isolated slab with 6 metal-atom layers built from bulk ferroelectric Pca21 ZrO2 in the (010) orientation, polar axis [001], bare (2×1) slab, 2 Gd on Zr sites and 1 oxygen vacancy per 54 Å², dopants in the topmost cation layer by r2SCAN+rVV10 (remark: not checked against measurements) → solution energy (taking up bixbyite Gd2O3 and giving off monoclinic ZrO2) -0.118 eV per Gd, change on doping in the vacuum-level step (face near the dopants minus far face) -1.63 eV
amorphous indium gallium zinc oxide with an atomic ratio of In:Ga:Zn = 2:3:1, Ga atom (bonded to 5 O; 3.88 Å from the defect) at an O vacancy holding one H (charge +1; as H on metal; the missing O was bonded to 1 In, 1 Ga and 2 Zn; nearest metals Zn at 1.9 Å, Zn at 2.0 Å, Ga at 2.1 Å, In at 2.4 Å and In at 3.3 Å) by r²SCAN (remark: such values missed their lab check; a learned potential made the glass; the sign means little, as η is near 1) → quadrupole coupling C_Q of ⁷¹Ga -10.8 MHz, field-gradient asymmetry η 0.96
HfZrO4 in Pc, N on O's site next to W on Hf's site, polar orthorhombic phase, Hf and Zr in alternate (001) planes, charge 0, spin 1/2, on the O site with 2 Hf and 1 Zr at a mean 2.11 Å, about C1 symmetry by DD-PBE0 on HSE06 geometries → net spin on all the Hf atoms 0.01 electrons, net spin on all the N atoms -0.04 electrons, net spin on all the O atoms 0.20 electrons, net spin on all the W atoms 0.79 electrons, net spin on all the Zr atoms 0.03 electrons
amorphous indium gallium zinc oxide with an atomic ratio of In:Ga:Zn = 3:1:1, O atom (bonded to 2 In and 1 Ga; to 3 In and 1 Ga without the defect; 3.06 Å from the defect) at an O vacancy (charge 0; the missing O was bonded to 1 In and 2 Ga; nearest metals In at 1.4 Å, Ga at 1.8 Å, Ga at 2.3 Å, In at 3.5 Å and In at 3.5 Å) by HSE06 on r2SCAN geometries (remark: such values missed their lab check; a learned potential made the glass; it may ionize in a larger cell) → quadrupole coupling C_Q of ¹⁷O 4.24 MHz
amorphous In-Ga oxide (In:Ga = 1:1), Ga atom (bonded to 5 O at 1.89 to 2.00 Å), defect-free, quenched sample 7 by r2SCAN with semicore states (remark: such values missed their lab check; a learned potential made the glass) → quadrupole coupling C_Q of ⁷¹Ga -23.2 MHz
the aqueous cleavage of the Ge-Ge bond of GeH2(GeH3)-GeH3 (a cluster model of germanium) by water, 6 further explicit waters, in pure water, direct path with no adduct by ωB97M-V/SMD//B3LYP-D4 (remark: this method missed its lab check; the change with temperature is unreliable; rough, as its top isn't a saddle; ωB97M-V's barriers for Ge and SiGe are far above those from measured etch rates) → Gibbs energy barrier at 80 °C (largest rise from the reactants or any minimum reached first) 170.0 kJ/mol, log10 of the Eyring rate per bond in s⁻¹ (80 °C, in pure water) -12.3, Gibbs energy barrier at 160 °C (largest rise from the reactants or any minimum reached first) 184.2 kJ/mol, log10 of the Eyring rate per bond in s⁻¹ (160 °C, in pure water) -9.3
amorphous In-Zn-O with In:Zn = 1:3, O atom (bonded to 2 In and 2 Zn at 2.03 to 2.28 Å), non-defective cell, melt-quench realization 6 by LAK on r2SCAN geometries (remark: such values missed their lab check; a learned potential made the glass) → quadrupole coupling C_Q of ¹⁷O 2.26 MHz
3C-SiC (F-43m) containing 1.5×10²¹ cm⁻³ of substitutional Zn_Si (3.12% of the Si sublattice), neutral dopants in a periodic supercell, undoped r2SCAN lattice parameters, without SOC by LAK on r2SCAN geometries (remark: not checked against measurements; its carriers are neither clearly free nor bound; the valence band edge is ill-defined) → computed mean energy of the majority-spin impurity band in the gap (above the valence band edge) 0.08 eV, computed bottom of the majority-spin impurity band in the gap (above the valence band edge) -0.06 eV, computed top of the majority-spin impurity band in the gap (above the valence band edge) 0.20 eV, filling of the majority-spin impurity band in the gap 100 %, share on Zn of the majority-spin impurity band in the gap 11 %, share on Zn's neighbors of the majority-spin impurity band in the gap 29 %
thermal (non-plasma) ALD of MoSi2 on the Mo/Si-terminated tetragonal MoSi2(110) surface, MoCl4 first, then Si2Cl6, then H2, doses: 10 Pa for 2 s then 100 Pa for 10 s then 100 Pa for 10 s, with 5 s purges by a mean-field microkinetic model on r2SCAN+rVV10//rev-vdW-DF2 (worse than guessing on published processes) (remark: this model missed its lab check; some by-products' volatility is assumed; no growth of MoSi2; that may be false, as this functional puts deposition too far uphill) → net Mo growth per cycle (100 °C) 0.00 atoms/nm², net Si growth per cycle (100 °C) 0.00 atoms/nm², net Mo growth per cycle (200 °C) 0.11 atoms/nm², net Si growth per cycle (200 °C) 0.21 atoms/nm²
β-phase Si3N4(0001) with Si–H at 6.0 per nm² and NH at 6.0 per nm², one impact of a neutral 25 eV Ar atom, normal incidence, aim point 0.1 Å from the highest-lying Si, line–atom distances 0.90 Å (H, 1.0 Å above top) and 0.10 Å (Si, 0.1 Å below top), 0 K slab, at the peak of the force on the projectile by r2SCAN molecular dynamics (remark: one trajectory, not a mean) → force on the projectile 38.9 eV/Å, distance from the projectile to the nearest Si atom 1.54 Å, depth of the projectile (below the host's highest atom, negative above it) -1.15 Å, kinetic energy of the projectile 5.15 eV
gaseous In(dmp), name: (3-dimethylaminopropyl)indium by binary-encounter-Bethe (BEB) theory on G0W0 levels//ωB97X-D3(BJ) (remark: not checked against measurements) → total electron-impact ionization cross section at 50 eV 21.5 Å², total electron-impact ionization cross section at 70 eV 22.5 Å², total electron-impact ionization cross section at 100 eV 21.7 Å², total electron-impact ionization cross section at 200 eV 17.2 Å², total electron-impact ionization cross section at 500 eV 10.2 Å², total electron-impact ionization cross section at 1000 eV 6.20 Å²
*NH3 + *I → *NH2 + *HI on the mixed Si/Ti-terminated Ti5Si3(0001) surface by harmonic transition-state theory on optB88-vdW//rev-vdW-DF2 (remark: the same calculation in rev-vdW-DF2 missed its lab check on barriers; the program warned about an electronic state; the saddle has no imaginary mode on a rigid slab; the barrier may be too low, as DFT didn't follow the whole path; a much lower path may exist) → log10 of the forward rate constant in s⁻¹ (200 °C, per site at unit coverages) -11.3, log10 of the forward rate constant in s⁻¹ (300 °C, per site at unit coverages) -7.1, log10 of the forward rate constant in s⁻¹ (400 °C, per site at unit coverages) -4.2, log10 of the backward rate constant in s⁻¹ (300 °C, per site at unit coverages) 6.9
In2O3 in the amorphous state, O vacancy holding one H (charge 0; as H on metal; the missing O was bonded to 4 In; nearest metals In at 2.4 Å, In at 2.5 Å, In at 2.5 Å, In at 2.5 Å and In at 2.6 Å) by r²SCAN (remark: not checked against measurements; a learned potential made the glass; it may ionize in a larger cell; this form is never the stable one in HSE06) → standard deviation of the whole ESR pattern from In, Ga and H hyperfine splittings 341.0 mT, standard deviation of the whole ESR pattern from In, Ga and H hyperfine splittings (without the nucleus that adds most) 55.5 mT, participation ratio of the spin (as a share of a cell of about 180 atoms) 0.048
A-La2O3, O_i, total magnetic moment 1 μB for q = -1 and 0 μB for q = -2 by r²SCAN (remark: one charge is never the lowest (negative U); such barriers missed their lab check, and real ones can be far lower) → classical capture barrier from the configuration-coordinate curves (electron capture at charge -1) 0.75 eV
amorphous Ga-Zn-O with Ga:Zn = 1:5, O atom (neighbours Ga at 1.85 Å (which has 4 O), Zn at 1.93 Å (4 O), Zn at 2.08 Å (4 O); 2.67 Å from the defect) at interstitial H (charge -1; as H on metal; nearest metals Zn at 1.6 Å, Zn at 1.7 Å, Zn at 2.8 Å, Zn at 3.1 Å and Zn at 3.2 Å) by r2SCAN ΔSCF (remark: not checked against measurements; a learned potential made the glass; usually not the lowest form at this charge; includes a lasting rearrangement of the glass; without the cell's charged background, about 0.2 eV higher per unit of positive charge) → core-level O 1s binding-energy shift (relative to its element's mean in the defect-free film) -0.27 eV
monoclinic ZrO2 in P2_1/c, Tc_Zr, charge -3, spin 1, about C1 symmetry, nucleus: O with 2 Zr at 2.02 to 2.04 Å and 1 Tc at 2.03 Å, 2.03 Å from the atom with the most spin by r2SCAN on HSE06 geometries (remark: this charge is never the stable one; the ground state is unsure) → quadrupole coupling eQVzz/h of ¹⁷O -1.62 MHz, net spin on the atom (in its Voronoi cell) 0.051 electrons
amorphous indium gallium zinc oxide with an atomic ratio of In:Ga:Zn = 10:1:1, H atom (neighbours In at 1.82 Å (which has 4 O), Zn at 2.16 Å (4 O); nearest O at 2.61 and 2.64 Å) at interstitial H (charge -1; as H on metal; nearest metals In at 1.8 Å, Zn at 2.2 Å, In at 2.8 Å, In at 3.2 Å and In at 3.2 Å) by HSE06 on r2SCAN geometries (remark: such values missed their lab check, which had only other elements; a learned potential made the glass; usually not the lowest form at this charge; includes a lasting rearrangement of the glass) → quadrupole coupling C_Q of ²H 0.049 MHz, field-gradient asymmetry η 0.17
CdI2-type ZnCl2 on PtS2 in antiparallel AbC AcB stacking, stacking listed bottom to top, anions in uppercase, layers strained to a common in-plane lattice constant by DFT-LDA (remark: not checked against measurements) → valence band maximum relative to the vacuum above -6.222 eV, conduction band minimum relative to the vacuum above -4.480 eV
InP in F-43m, interstitial Li at the core of the pure-edge Lomer dislocation with P core atoms, Burgers vector 1/2⟨110⟩, line along ⟨110⟩, glide plane (001), core structure: 5/7 ring, one defect per 16.7 Å of line by r²SCAN (remark: this method missed its lab check in Si; may be much too strong, as the cell's other dislocations add to the shear; includes the potential of a charged line, which depends on the cell; the crystal between the cell's cores is strongly sheared) → binding energy to the dislocation (positive if they attract, Fermi level 0.37 eV above the valence band) -0.02 eV, binding energy to the dislocation (positive if they attract, Fermi level 0.61 eV above the valence band) -0.02 eV
HfO2 in Pca21, Mg on Hf's site next to Ta on Hf's site, charge -2, spin 1/2, about C1 symmetry, nucleus: Ta with 7 O at 1.94 to 2.40 Å, part of the defect and with the most spin by HSE (remark: transition-metal guests' couplings missed their lab check; much of the isotropic part may be the PAW potential's error; the PAW potential made test molecules' isotropic parts too large; the electron may be partly the host's own; the orbital term is left out, and may be large; the isotropic part lacks core polarization; in a test radical the isotropic part was over 25% off the all-electron value) → isotropic ¹⁸¹Ta hyperfine coupling a -435 MHz
amorphous SiO2 with 2.1 OSiMe3 and 2.1 OH per nm², etch step (*O)3Si(OSi(CH3)3) + HF(g) + HF(g) → (*O)2SiF(OSi(CH3)3) + *OH + HF(g) (HF breaking the Si-O back bond, with a second HF as the proton's relay), at the Si that starts bonded to O at 1.60, O at 1.60, O at 1.66 and O at 1.66 Å, whose 1.66 Å bond breaks, 1.45 nm² cell by HSE06-D3(BJ)//r2SCAN+rVV10 with a ωB97M-V cluster correction (remark: not checked against measurements; a better way to the gas may need less; one patch of a glass that a learned potential made; one site of one small amorphous model; the reference surface relaxed to a lower form) → desorption energy of the gaseous product 0.51 eV
bare W(110) slab, surface W atom (bonded to 10 W, and to I of the adsorbate; level with the adsorbate-free surface's top heavy atom; one of 2 alike) beside reacted HI (split into I (on W) and H (on W)), coverage 0.88 × 10¹⁴ cm⁻² by PBEsol ΔSCF on r2SCAN+rVV10 geometries (remark: its lab check passed, but had no case like this; other products may be lower) → core-level W 4f7/2 binding energy (from the Fermi level, calibrated to one measured line) 31.18 eV, core-level W 4f7/2 binding-energy shift (relative to the substrate's own line) -0.21 eV
H2 adsorbed on Mo(321) already carrying 2.7 CH2CHCH2 adsorbates per square nanometre, in-plane cell area 1.11 nm² by optB88-vdW//rev-vdW-DF2 (remark: the same calculation in rev-vdW-DF2 missed its lab check on clean surfaces) → adsorption energy (negative if bound) -0.26 eV
clean rutile TiO2(110) slab, ordered monolayer of the amine C12H27N (R-NH2 → RNH2*, R = dodecyl), Γ = 3.49 molecules nm⁻², 2/cell by optB88-vdW on rev-vdW-DF2 geometries (remark: not checked against measurements; sensitive to the slab's thickness) → reaction energy per molecule (from the uncoated surface and the gas, negative if favourable) -2.60 eV